First-principles data

| formula | symmetry | case | theory | remark | result |
|---|---|---|---|---|---|
| Y₂GaSi₂ | - | (100)-cut slab, around 8 Å in thickness, indices relative to the ordered structure's axes, outermost Y exchanged for La | GGA-PBEsol | - | work function Φ 2.98 eV |
| Sr₂OTe | No. 63 | point defect Br_Te, 1 of 8 replaced | SevenNet-0 (machine-learned potential) | - | substitutional energy -0.79 eV |
| MgHg₂Te₃(100) surface | No. 36 | thickness t = 13.7 Å | r²SCAN | - | ionisation energy 5.57 eV |
| Al₇As₂Sb₅ | No. 1 | neutral point defect Sb_Al (site 7 of 7), 42-site supercell | r2SCAN+D3(BJ)-ATM | doubtful | total spin moment m_s of the cell 0.221 μB; highest spin moment of any atom 0.026 μB |
| GeSc₂Te₄ | No. 160 | - | revTPSS | doubtful: it includes the strain energy of another functional's geometry | E_f -0.90 eV per atom |
| Au2Cu3In | P-62m | - | r²SCAN | - | density of states N(E) averaged over approximately E_F ± 0.2 eV 0.331 states/eV per atom |
| Rh₃Cu | No. 187 | neutral point defect Rh_Cu, 36-site supercell | HISS | - | density of states N(E) averaged over approximately E_F ± 0.4 eV 0.902 states/eV per atom |
| Cd3AsI3 | Pm | neutral He interstitial, 28-atom cell, from the pure elements | GGA-PBEsol | - | E_form 0.17 eV |
| Ag₄Zn | No. 12 | point defect In_Zn, 1 of 7 replaced | GGA-PBEsol | - | density of states N(E) averaged over approximately E_F ± 0.4 eV 0.262 states/eV per atom |
| MgV4O10 | Amm2 | W substituting for V (9-fold site), 1 in 12 | MS0 | - | total spin moment m_s of the cell 7 μB; highest spin moment of any atom 1.030 μB |
| CoPtSe₄ | No. 10 | free-standing 2D crystal, thickness 1 layer | HSE | - | work function Φ 6.06 eV |
| Ta₁₂Sn₃Au | No. 202 | - | r²SCAN | - | average volume per atom 18.3 A^3/atom |
| Rb₂Cu₂HfTe₄ | No. 12 | - | TM | - | calculated energy gap 0.00 eV |
| BaAlGe | No. 187 | neutral point defect Ge_Al, relative to the pure elements, supercell of 24 atoms | PET-MAD-S 1.6 (machine-learned potential) | - | E_form 0.04 eV |
| LaHS₂(110) surface | No. 11 | thickness t = 10.1 Å | BLYP | doubtful: it includes the strain energy of another functional's geometry | specific surface energy 0.59 J m⁻² |
| RbAgO2 | Pmmm | - | HSE | - | calculated maximum gap around the Fermi energy 2.318 eV; calculated E_LUMO − E_HOMO 2.318 eV |